Simulation summary

Y4ScSe7 (Cm)
functional: vdW-DF2
density of states within about 0.4 eV of the Fermi level: 0.267 states/eV per atom